Calculated properties

Compound, Symmetry, Theory, Result
sodium bismuth fluoride, P4/mmm, DFT-HSE06, calculated lowest direct bandgap 6.535 eV
Ti₃VCN, Imm2, DFT-PBEsol, electrical resistivity at 300 K 48.7 μΩ cm